At the r2SCAN level, zinc-blende BP (F-43m) (+4.5% shear strain between [001] and [110]) shows a strain energy per atom of 14.65 meV atom⁻¹ and a shear stress σs of 8.962 GPa.
According to MACE-MPA-0 (machine-learned potential), AlGaB₂P₄ (Pm) (-2.4% biaxial strain in the (100) plane, other dimensions held) has a strain energy per atom of 13.28 meV atom⁻¹ and a mean in-plane stress σ∥ (positive = tensile) of -5.937 GPa.
At the SOGGA level, PtRb₂Se₂ (Immm) (+2.4% biaxial strain in the (100) plane) shows a strain energy per atom of 5.188 meV atom⁻¹ and a mean in-plane stress σ∥ (positive = tensile) of 1.210 GPa.
At the r2SCAN level, palmierite-type strontium orthovanadate (-2.4% biaxial strain in the (0001) plane) shows a strain energy per atom of 7.494 meV atom⁻¹ and a mean in-plane stress σ∥ (positive = tensile) of -3.710 GPa.
According to Stillinger-Weber (force field), Zn2Hg2SeTe3 (P3m1) (-0.8% biaxial strain in the (10-10) plane) has a strain energy per atom of 0.893 meV atom⁻¹ and a mean in-plane stress σ∥ (positive = tensile) of -0.606 GPa.
At the AM05 level, GaIn₃P₂As₂ (Amm2) (+3.38% shear strain between [100] and [010]) shows a strain energy per atom of 1.953 meV atom⁻¹ and a shear stress σs of 0.723 GPa.
According to PBEsol, hexagonal barium bromide (P-62m) (-1.5% uniaxial strain along [1-100]) has a strain energy per atom of 0.740 meV atom⁻¹ and a σ (uniaxial, tension positive) of -0.485 GPa.
At the PET-OMAD-S (machine-learned potential) level, KYS2 (R-3m) (+2% biaxial strain in the (11-20) plane, other dimensions held) shows a strain energy per atom of 6.410 meV atom⁻¹ and a mean in-plane stress σ∥ (positive = tensile) of 1.968 GPa.
At the r2SCAN level, SrPbF₆ (strontium hexafluoroplumbate) (R-3) (+2.25% shear strain between [1-100] and [11-20]) shows a strain energy per atom of 0.773 meV atom⁻¹ and a shear stress σs of 0.231 GPa.
At the PBEsol level, LiRbBr₂ (Immm) (+1.5% uniaxial strain along [100]) shows a strain energy per atom of 0.480 meV atom⁻¹ and a σ (uniaxial, tension positive) of 0.335 GPa.
At the TM level, AuRb₂Cl (Cmcm) (-2.4% uniaxial strain along [010]) shows a strain energy per atom of 1.975 meV atom⁻¹ and a σ (uniaxial, tension positive) of -0.735 GPa.
At the PET-OMat-S (machine-learned potential) level, Ca₂BaSeO₆ (R-3) (+2% biaxial strain in the (0001) plane) shows a strain energy per atom of 7.481 meV atom⁻¹ and a mean in-plane stress σ∥ (positive = tensile) of 3.800 GPa.
According to PET-OMat-S (machine-learned potential), Ba2HfS2Se2 (I4/mmm) (+1.2% biaxial strain in the (001) plane) has a strain energy per atom of 3.187 meV atom⁻¹ and a mean in-plane stress σ∥ (positive = tensile) of 1.413 GPa.
According to rVV10, ZrP₂O₆F₂ (P-3m1) (+2% biaxial strain in the (0001) plane) has a strain energy per atom of 6.060 meV atom⁻¹ and a mean in-plane stress σ∥ (positive = tensile) of 3.565 GPa.
According to SevenNet-0 (machine-learned potential), A15 IrV₃ (Pm-3n) (-3% uniaxial strain along [001]) has a strain energy per atom of 1.916 meV atom⁻¹ and a σ (uniaxial, tension positive) of -1.790 GPa.
At the SevenNet-l3i5 (machine-learned potential) level, Ni5AuSn6 (R-3) (-0.75% biaxial strain in the (0001) plane) shows a strain energy per atom of 0.992 meV atom⁻¹ and a mean in-plane stress σ∥ (positive = tensile) of -1.152 GPa.